Compound	Symmetry	Case	Functional	Remark	Cleavage energy [J/m2]
Sb2STe2	R3m, no. 160	two-dimensional crystal, 2-layer	PBE+D3(BJ)	-	0.54
cadmium chloride	R-3m, no. 166	two-dimensional crystal, 1 ML	PBE+D3(BJ)	-	0.19
GaInS2	R3m, no. 160	two-dimensional crystal, 4-layer	PBE+D3(BJ)	-	0.32
CdMgCl4	C2/m, no. 12	two-dimensional crystal, 3-layer	PBE+D3(BJ)	-	0.20
GeBi2Te4	R-3m, no. 166	two-dimensional crystal, 1 ML	rev-vdW-DF2	-	0.33
MoWS3Se	Cm, no. 8	two-dimensional crystal, 3-layer	r2SCAN+D3(BJ)	-	0.48
Sb6Se2Te7	C2/m, no. 12	two-dimensional crystal, 1 ML	r2SCAN+D3(BJ)	-	0.32
rhombohedral bismuth selenide	-	two-dimensional crystal, 2-layer	SevenNet-l3i5+D3(BJ) (machine-learned potential)	-	0.39
boron phosphide	P63/mmc, no. 194	two-dimensional crystal, 1 ML	LDA	-	0.18
Sn2SSe	Pmc21, no. 26	two-dimensional crystal, 1 ML	LDA	-	0.48
BiSbSTe2	C2/m, no. 12	two-dimensional crystal, 1 ML	PBE+D3(BJ)	-	0.43
CdCl2-type nickel iodide	-	two-dimensional crystal, 3-layer	PBE+D3(BJ)	not the ground state	0.29
ReMoS4	Cm, no. 8	two-dimensional crystal, 1 ML	LDA	-	0.36
gallium(II) sulfide	R-3m, no. 166	two-dimensional crystal, 2-layer	PET-OMAD-S+D3(BJ) (machine-learned potential)	-	0.46
Janus SnSSe	P3m1	sheet, 3 layers	PBE+D3(BJ)	-	0.37
vanadium disulfide	P-3m1, no. 164	two-dimensional crystal, 3-layer	PBE+D3(BJ)	-	0.64